DFT results

formula  space group  case  theory  remark  electron-phonon resistivity at 300 K [μΩ·cm]  experimental value
Zn₃Cu₂Ca  P6/mmm  -  PBEsol  -  8.9  -
AlInV₄C₂  P-6m2  -  PBEsol  -  20.8  -
NbTiSrBaO₆  F-43m  -  r2SCAN  -  16.7  -
AlAgZr₂  I4/mmm  -  r2SCAN  -  28.3  -
caesium  R-3m  -  PBEsol  -  24.1  Cs (bcc, Im-3m): resistivity = 21 μΩ cm (293 K)
CuBaGe₂  R-3m  lattice parameters set to BaPdGe₂ values  r2SCAN  doubtful  117.3  -
Pt₂Mg₂Ca  I4/mmm  lattice parameters set to CaMg₂Au₂ values  PBEsol  -  8.8  -
InTaTiC  P6₃mc  -  r2SCAN  -  23.7  -
SrCuSi3  I4mm  -  PBEsol  -  13.8  -
Nb₆CN₂  P-31m  -  r2SCAN  -  26.2  -
GaAgTi  Amm2  -  r2SCAN  -  34.6  -
Zn₃AgCa₂  R-3m  -  r2SCAN  -  14.6  -
ZnRhPtTa  I-4m2  -  r2SCAN  -  25.0  -
Sn₂Mg₂Sr  I4/mmm  -  r2SCAN  -  48.4  -
Al₃CuMg₃Ge₂  P-62m  -  PBEsol  -  17.4  -
InLa₂Si  Amm2  -  r2SCAN  -  107.8  -
NbBaO₃  Cmmm  lattice parameters set to SrNbO₃ values  r2SCAN  -  7.8  -
IrRh7  Fm-3m  -  PBEsol  -  5.2  -
NbV2MoB4  Amm2  -  PBEsol  -  11.9  -
WNiB  Cmcm  -  r2SCAN  -  15.6  -
CuAgTiHf  P4mm  -  r2SCAN  -  19.3  -
WV₅C₃  P3m1  -  PBEsol  -  23.3  -
VTaN  P31m  -  r2SCAN  -  39.3  -
ScRhPtIn  I-4m2  -  r2SCAN  -  8.6  -